Crystal; Space group; Case; experiment; Method; Remark; Result
α-diboron trioxide; P3₁21, #152; Va_O× center (site 2 of 2), 45 atoms per supercell; undoped B2O3 (α, hexagonal, P3121): band gap 9.0 eV; PBEsol; -; "calculated widest gap in the density of states around EF 5.061 eV; calculated occupied-unoccupied gap 5.061 eV"
Al₂InB₃N₆; P31m, #157; -; -; LDA; -; calculated band-gap energy 3.14 eV
La₈SnPb₅; I4̄, #82; -; -; PBEsol; -; ΔEf -0.67 eV per atom
Cd2PI; P3m1; -; -; PBEsol; -; V/N 31.0 Å^3/atom
ordered W₀.₅Mo₀.₅Pt; Pmm2, #25; Pb_Mo center, sublattice concentration 1/8; -; r2SCAN; -; "unit-cell parameter a 2.750 Å; lattice parameter b 4.509 Å; unit-cell parameter c 4.974 Å; doped-site bond distance d_avg, averaged over the 12 nearest neighbours 2.862 Å; ΔV_atom/V_atom 1.550 %"
gallium sesquioxide; -; (100)-oriented slab, ~12 Å thick, outermost Ga replaced by In; -; PBEsol; -; "mean nearest-neighbor separation 1.880 Å; thickness between the outermost atoms 10.51 Å; separation between a replacement atom and the closest atom in the rest of the thin film 2.096 Å"
ordered PbSe₀.₅S₀.₅; -; two-dimensional crystal; -; HSE06; -; calculated band-gap energy 2.65 eV
PtAuIn4; R-3m; (11-20) surface, 7.0 Å film; -; r2SCAN; doubtful: it includes the strain energy of another functional's geometry; surface formation energy 0.83 J/m2
Li₃AgCl₃Br; I4mm, #107; (100) facet, 12.9 Å thin film; -; HSE06@PBE; -; ionization energy 6.91 eV
ordered Cu₂Sb₀.₅As₀.₅; P4mm, #99; P_As center, +2.25% (001) epitaxial strain, dopant fraction 1/4; -; MACE-MPA-0 (machine-learned potential); -; substitution energy E_sub 0.15 eV
LiCuCl₂; P3m1, #156; (112̄0) facet, 3.9 Å thin film; -; PBE; -; calculated band-gap energy 2.50 eV
AlGaNP; P3m1; -; -; PET-OMAD-S (machine-learned potential); -; V/N 15.4 Å^3/atom